DFT results

beta-SiC, Co at the Si position, 3C polytype, charge -1, spin 2, about D2d symmetry by r²SCAN on HSE06 geometries → total net spin on carbon atoms 1.11 electrons, total net spin on cobalt atoms 2.63 electrons, total net spin on silicon atoms 0.26 electrons